Computed values

crystal & symmetry & case & method & DOS within ~0.2 eV of E$_{F}$ [states/eV per atom] \\
\hline
AgVZr & P4/nmm & (110) face, 8.6-Å-thick slab & hybrid DFT (HSE06) & 0.787 \\